Calculated properties

The etch step (*O)2SiF2 + H2O(g) → (*O)SiF2(OH) + *OH (H2O breaking the Si-O back bond) on α-quartz SiO$_{2}$(0001) at a coverage of 9.7 F nm⁻² (1.44 nm² cell) was studied in r²SCAN+rVV10 (remark: charges from the smooth valence density), where its partial charge (Bader) on the reacting silicon at the transition state equals 3.27 e and its partial charge (Bader) on the reacting hydrogen at the transition state equals 0.67 e.